First-principles data

Within HSE06, Ga4Al3P6As (space group R3m) is found to have a calculated energy band gap of 2.07 eV. BaVO3 (space group No. 65) was studied in HSE06, where its calculated energy band gap equals 0.00 eV. ScNb2O6 (space group No. 4) (uniaxially strained by +1% along [100]) was studied in PBEsol, where its calculated energy band gap equals 0.00 eV. Co2PdSe4 (space group P-1) (C2/m order) was studied in MACE-MPA-0 (machine-learned potential), where its volume per atom equals 18.2 Å³ per atom. Sr4Ca2SnGeSe8 (space group C2/m) was studied in r2SCAN, where its volume per atom equals 28.4 Å³ per atom. Within r2SCAN, Ca2CrRh3 (space group R-3m) is found to have a calculated energy band gap of 0.00 eV. Within SCAN, potassium tetrachloroaurate(III) (space group No. 15) (remark: doubtful) is found to have an electron band mass of 4.97 mₑ. MoAu (space group No. 221) was studied in SevenNet-l3i5 (machine-learned potential) (remark: without LO-TO splitting), where its highest optical phonon frequency at Γ equals 150 cm^-1.